Calculations on a sulfur–hydrogen defect pair (S_O–H_i) in m-HfO2 (charge +3, at a 3-fold site of O, C1 symmetry, atom: the defect's S, with 1 O and 3 Hf as neighbours) with r2SCAN yield an on-site force constant along the stiffest axis (all other atoms fixed) of 27.0 eV/Å², a self-force constant along the middle principal axis with the rest of the lattice frozen of 14.5 eV/Å² and a smallest eigenvalue of the on-site force-constant matrix with all other atoms held fixed of 9.88 eV/Å².

With r2SCAN, we obtain for a bismuth–nitrogen defect pair (Bi_Si–N_i) in Si (charge 0, Cs symmetry, atom: the defect's N, with 3 Si as neighbours) an on-site force constant along the stiffest axis (all other atoms fixed) of 44.1 eV/Å², a self-force constant along the middle principal axis with the rest of the lattice frozen of 17.2 eV/Å² and a smallest eigenvalue of the on-site force-constant matrix with all other atoms held fixed of 3.10 eV/Å².

With r2SCAN, we obtain for a carbon–oxygen defect pair (C_Si–O_i) in low quartz (SiO2) (charge 0, C1 symmetry, atom: the defect's O, with 1 C and 1 O as neighbours) an on-site force constant along the stiffest axis (all other atoms fixed) of 38.3 eV/Å², a self-force constant along the middle principal axis with the rest of the lattice frozen of 30.5 eV/Å² and a smallest eigenvalue of the on-site force-constant matrix with all other atoms held fixed of 8.50 eV/Å².

With r2SCAN, we obtain for a pair made of silicon on the carbon site and a vanadium-for-silicon substitution in 4H-SiC (4H polytype, charge +2, Cs symmetry, atom: the defect's Si, with 3 C and 1 V as neighbours) an on-site force constant along the stiffest axis (all other atoms fixed) of 46.9 eV/Å², a self-force constant along the middle principal axis with the rest of the lattice frozen of 17.5 eV/Å² and a smallest eigenvalue of the on-site force-constant matrix with all other atoms held fixed of 10.6 eV/Å².

Calculations on a carbon–silicon defect pair (CO–SiAl) in alpha-Al2O3 (charge -1, C1 symmetry, atom: the defect's Si, with 1 C and 5 O as neighbours) with r2SCAN yield an on-site force constant along the stiffest axis (all other atoms fixed) of 37.7 eV/Å², a self-force constant along the middle principal axis with the rest of the lattice frozen of 20.0 eV/Å² and a smallest eigenvalue of the on-site force-constant matrix with all other atoms held fixed of 15.0 eV/Å².

Calculations on a carbon–germanium defect pair (CN–GeSi) in β-Si3N4 (charge +1, C1 symmetry, atom: the defect's C, with 1 N, 2 Si and 1 Ge as neighbours) with r2SCAN yield an on-site force constant along the stiffest axis (all other atoms fixed) of 29.7 eV/Å², a self-force constant along the middle principal axis with the rest of the lattice frozen of 28.6 eV/Å² and a smallest eigenvalue of the on-site force-constant matrix with all other atoms held fixed of 13.9 eV/Å².

Calculations on C on O's site next to C on O's site in monoclinic ZrO2 (P21/c) (charge +2, at a 3-fold site of O, C1 symmetry, atom: the other of the defect's two C, with 1 C and 3 Zr as neighbours) with r2SCAN (remark: the structure may be metastable in r2SCAN) yield an on-site force constant along the stiffest axis (all other atoms fixed) of 83.4 eV/Å², a self-force constant along the middle principal axis with the rest of the lattice frozen of 8.34 eV/Å² and a smallest eigenvalue of the on-site force-constant matrix with all other atoms held fixed of 6.36 eV/Å².